Computed values

Q: What does vdW-DF-cx give for a Cu3Ag4(001) slab (C2/m) (7.5-Å-thick slab)?
A: The work function Φ is 4.1 eV.

Q: What does DFT (r2SCAN) give for a Ga2Mg(110) slab (I4/mmm) (8.6-Å-thick slab)?
A: The mean NN distance is 2.822 Å, the film thickness t from the outermost nuclear positions is 6.609 Å and the minimum interatomic distance is 2.691 Å.

Task: estimate the DFT (r2SCAN) result for BaBiCuS3 (Cmcm).
Answer: strong optical absorption onset E_onset at 10 μm⁻¹ 2.298 eV, reflectance R at λ = 589 nm 31.62 %, refractive index at 589 nm 3.548, imaginary part of the refractive index at 589 nm 0.264, refractive index at 193 nm 1.463 and imaginary part of the refractive index at 193 nm 1.927

Task: estimate the DFT (r2SCAN) result for a film, in (11-20) orientation, of CuRu (thickness ≈ 8 Å, Mn substituted for the outermost Ru) (remark: doubtful).
Answer: work function Φ 4.1 eV

Task: estimate the DFT (LDA) result for Al4Ir3Ru3Ti2 (Imm2).
Answer: near-Fermi-level density of states (DOS, window half-width ≈ 0.4 eV) 0.281 states/eV per atom

Task: estimate the DFT-PBEsol result for Ni substituting for Ge in Cu2Sb-type MnAlGe (P4/nmm) (12.5% Ni).
Answer: near-Fermi-level density of states (DOS, window half-width ≈ 0.4 eV) 0.441 states/eV per atom, near-EF spin polarization -10.31 %, net spin magnetic moment per cell 15.12 Bohr magnetons and maximum local spin moment 2.029 Bohr magnetons

Task: estimate the PET-OMat-S (machine-learned potential) result for substitutional Ag on the Cu site in InCu2Ce (Fm-3m) (1 out of 16).
Answer: substitution energy E_sub 0.1 eV

Task: estimate the LAK result for substitutional Si on the As site (site 2 of 6) in In7PAs6 (P1) (1 out of 12) (remark: doubtful: it includes the strain energy of another functional's geometry).
Answer: substitution energy E_sub 1.9 eV

Q: What does DFT (r2SCAN) give for a neutral vacant Se site (site 7 of 10) in Sn2TiZr2Se10 (P3m1) (45-atom supercell, referenced to the pure elements) (remark: doubtful: it includes the strain energy of another functional's geometry)?
A: The ΔEf is 1.4 eV.

Q: What does mBEEF give for substitutional Sb on the vanadium site (site 1 of 2) in V3Zn2O8 (C2/m) (1 out of 6)?
A: The net spin magnetic moment per cell is 6 Bohr magnetons and the maximum local spin moment is 1.839 Bohr magnetons.

Q: What does hybrid DFT (HSE06) give for a Sn2PdPt3La2(11-20) slab (P3m1) (11.5-Å-thick slab)?
A: The work function Φ is 3.7 eV.

Q: What does DFT-PBEsol give for a neutral B-on-Ru antisite in CoRuLaB2 (I-4m2) (25-atom supercell, referenced to the pure elements)?
A: The ΔEf is 2.2 eV.

Task: estimate the DFT (r2SCAN) result for a neutral In-on-Rh antisite in Ga4InRhY (P4/mmm) (28-atom supercell, referenced to the pure elements).
Answer: ΔEf 3.6 eV

Q: What does DFT (r2SCAN) give for substitutional Ga on the As site in Pt5ZrAs (P4/mmm) (1 out of 4)?
A: The cell length a is 4.034 Å, the c-axis lattice parameter is 7.118 Å, the avg. dopant–NN distance (8 neighbors) is 2.557 Å and the volume change per atom is -0.579 %.

Task: estimate the DFT (r2SCAN) result for substitutional C on the N site (site 3 of 6) in In3Sc2YN6 (Pmm2) (1 out of 12).
Answer: cell length a 3.297 Å, lattice constant b 4.723 Å, c-axis lattice parameter 9.783 Å, avg. dopant–NN distance (6 neighbors) 2.330 Å and volume change per atom 0.937 %

Task: estimate the DFT (LDA) result for a CaLi2Ge(110) slab (Fm-3m) (11.6-Å-thick slab).
Answer: specific surface energy 0.9 J/m²

Q: What does DFT (r2SCAN) give for AlHf4C2Se (P-6m2)?
A: The cell length a is 3.349 Å and the c-axis lattice parameter is 13.35 Å.

Task: estimate the GAM result for P substituting for S in KScS2 (R-3m) (1 in 14).
Answer: substitution energy E_sub 3.2 eV

Q: What does hybrid DFT (HSE06) give for a film, in (001) orientation, of CuAg2Co2 (approximately 11 Å thick, indexed in the ordered unit cell, with In on the outermost Ag sites)?
A: The calculated E_gap is 0.0 eV.

Task: estimate the PET-OMat-S (machine-learned potential) result for Hf6FeCo2N6 (Fmmm).
Answer: compression modulus 239 GPa

Q: What does DFT (r2SCAN) give for a neutral In-on-Pd antisite in In2PdZr (P4/mmm) (32-atom supercell)?
A: The average outward displacement of the defect's nearest neighbors is 0.116 Å and the maximum host-atom displacement is 0.116 Å.

Task: estimate the MACE-MPA-0 (machine-learned potential) result for a Sn2Pb3SeTe4(110) slab (I4/mmm) (12.6-Å-thick slab).
Answer: specific surface energy 0.1 J/m²

Task: estimate the BEEF-vdW result for substitutional P on the N site in AlTi2N MAX phase (1 out of 8).
Answer: near-Fermi-level density of states (DOS, window half-width ≈ 0.4 eV) 0.469 states/eV per atom

Task: estimate the DFT (LDA) result for a sheet of ScGeSe3 (Cmc21) (2 layers).
Answer: near-Fermi-level density of states (DOS, window half-width ≈ 0.2 eV) 0.276 states/eV per atom

Q: What does DFT-PBEsol give for substitutional Hf on the Y site in Y4SiSb2 (I-42d) (1 out of 16)?
A: The near-Fermi-level density of states (DOS, window half-width ≈ 0.4 eV) is 0.775 states/eV per atom.

Q: What does MS-B86bl give for substitutional Pb on the Li site in tavorite-type NiLiSO4F (1 out of 4) (remark: doubtful)?
A: The net spin magnetic moment per cell is 0.292 Bohr magnetons and the maximum local spin moment is 1.629 Bohr magnetons.

Q: What does DFT-PBEsol give for S substituting for Te in FrKAg2Te2 (P-3m1) (1 in 8)?
A: The substitution energy E_sub is 0.1 eV.

Task: estimate the DFT (r2SCAN) result for the (10-10) surface of Rb2LiCrI6 (P-3m1) (13.6 Å film).
Answer: valence band maximum below the vacuum level 5.5 eV

Q: What does hybrid DFT (HSE06) give for substitutional Ge on the P site in BiPbPO5 (P-1) (1 out of 6)?
A: The calculated width of the largest electronic gap close to EF is 3.088 eV, the calculated HOMO-LUMO energy gap ΔEHL is 1.110 eV, the net spin magnetic moment per cell is 1 Bohr magnetons and the maximum local spin moment is 0.202 Bohr magnetons.

Q: What does DFT-PBEsol give for InSrClBr2 (P2_1/m)?
A: The transverse sound velocity vt of the polycrystalline aggregate is 1.288 km s⁻¹ and the ΘD (elastic) is 134.2 K.

Task: estimate the rMS-RPBEl result for substitutional P on the N site (next to 3 Mo and 2 Zr) in MoZrN2 (P-6m2) (1 out of 16).
Answer: near-Fermi-level density of states (DOS, window half-width ≈ 0.4 eV) 0.420 states/eV per atom

Q: What does r2SCAN+rVV10 give for a neutral vacant Mo site (site 2 of 4) in Mo4SSe5Te2 (P1) (24-atom supercell)?
A: The average outward displacement of the defect's nearest neighbors is -0.002 Å and the maximum host-atom displacement is 0.379 Å.